Computed values

TlAgO<sub>2</sub> (space group R-3m); SevenNet-l3i5 (machine-learned potential) (remark: without LO-TO splitting); ω<sub>max</sub>(Γ): 524 cm⁻¹
InB3P4 (space group P-4m2); MACE-MPA-0 (machine-learned potential) (remark: without LO-TO splitting); ω<sub>max</sub>(Γ): 525 cm⁻¹
Ni<sub>2</sub>Cu<sub>6</sub>Ta (space group C2/m); MACE-MPA-0 (machine-learned potential) (remark: without LO-TO splitting); ω<sub>max</sub>(Γ): 212 cm⁻¹
Zn3Se2Te (space group I-4m2); PET-MAD-S 1.6 (machine-learned potential) (remark: without LO-TO splitting); ω<sub>max</sub>(Γ): 217 cm⁻¹
AgNiSn (space group F-43m); PET-OMat-S (machine-learned potential) (remark: without LO-TO splitting); ω<sub>max</sub>(Γ): 200 cm⁻¹
Mo3Co3Ag2 (space group Pmm2); r2SCAN (remark: doubtful; without LO-TO splitting); ω<sub>max</sub>(Γ): 247 cm⁻¹
WIr5Al4 (space group P4/mmm); PBEsol (remark: without LO-TO splitting); ω<sub>max</sub>(Γ): 442 cm⁻¹
C<sub>22</sub>H<sub>15</sub>Br<sub>2</sub>O<sub>6</sub>P (space group P1); SevenNet-0+D3(BJ) (machine-learned potential) (remark: without LO-TO splitting); ω<sub>max</sub>(Γ): 3249 cm⁻¹
Hg<sub>3</sub>GeS<sub>2</sub>Se<sub>2</sub> (space group Cmmm); PET-OMat-S (machine-learned potential) (remark: without LO-TO splitting); ω<sub>max</sub>(Γ): 179 cm⁻¹
AlIn<sub>2</sub>AsN<sub>4</sub> (space group Pm); PET-MAD-S 1.6 (machine-learned potential) (remark: without LO-TO splitting); ω<sub>max</sub>(Γ): 765 cm⁻¹
Al<sub>8</sub>Hg (space group I4/mmm); PET-MAD-S 1.6 (machine-learned potential) (remark: without LO-TO splitting); ω<sub>max</sub>(Γ): 294 cm⁻¹
Cu<sub>2</sub>GeTe<sub>3</sub> (space group Immm); PET-MAD-S 1.6 (machine-learned potential) (remark: without LO-TO splitting); ω<sub>max</sub>(Γ): 134 cm⁻¹